Formula & Symmetry & Functional & Bulk modulus K [GPa] \\
\hline
Be$_{4}$As$_{2}$S & I$\bar{4}$m2 & r2SCAN+rVV10 & 90 \\
Al2V3SiO8 & Amm2 & r2SCAN+U & 206 \\
Li2TlBi & Fm-3m & r2SCAN+rVV10 & 33 \\
BaMoO3 & P4/mmm & r2SCAN+U & 173 \\
Bi$_{2}$Sb$_{2}$Se$_{2}$S & R$\bar{3}$m & r2SCAN+D4 & 32 \\
Pt$_{3}$Sc$_{3}$SiP$_{2}$ & P$\bar{6}$2m & r2SCAN & 169 \\
Ta$_{3}$Fe$_{7}$O$_{18}$ & P312 & r2SCAN & 162 \\
rhodium monoboride & I4$_{1}$md & r2SCAN & 294 \\